* WGeSi in C2/c: r²SCAN+SOC DOS near EF (about ±0.2 eV) 0.362 states/eV per atom
* δ-AuSn in P63/mmc: SOGGA DOS near EF (about ±0.2 eV) 0.318 states/eV per atom, Fermi-surface average of vF 11.32 10⁵ m/s
* Ni3AgN in Pm-3m: r2SCAN meta-GGA DOS near EF (about ±0.2 eV) 0.705 states/eV per atom, spin polarization P close to the Fermi level -51.22 %, maximum local spin moment 0.364 μ_B
* monoclinic HgSbP in Cm, -0.8% uniaxial strain along [010]: HSE06+D3(BJ) DOS near EF (about ±0.2 eV) 0.035 states/eV per atom
* tetragonal tantalum carbide (Ta4C) in I4_1/amd: HSE03+SOC DOS near EF (about ±0.2 eV) 0.383 states/eV per atom
* cubic ScZrRuCo intermetallic in F-43m: DFT (PBEsol) DOS near EF (about ±0.2 eV) 0.504 states/eV per atom, Fermi-surface average of vF 3.524 10⁵ m/s
* tetragonal Ti2CoIr2CuGa2 in P-4m2: HSE06 hybrid DFT DOS near EF (about ±0.2 eV) 0.431 states/eV per atom, spin polarization P close to the Fermi level 34.17 %, maximum local spin moment 1.749 μ_B
* TaZrCGe in P-6m2, on the lattice of HfZrCGe: r²SCAN+SOC DOS near EF (about ±0.2 eV) 0.543 states/eV per atom